Within HSE06 on r2SCAN geometries, an O atom (bonded to 1 In, 2 Ga and 1 Zn; 3.56 Å from the defect) at an O vacancy holding two H (charge +2; as one H on metal and a hydroxyl; the missing O was bonded to 1 In, 1 Ga and 2 Zn; nearest metals Ga at 1.8 Å, In at 2.1 Å, Zn at 2.4 Å, Zn at 2.5 Å and In at 3.5 Å) in amorphous InGaZnO4 (cooled at 270 K/ps) (remark: such values missed their lab check; a learned potential made the glass) is found to have a ¹⁷O quadrupolar coupling constant C_Q of 4.78 MHz.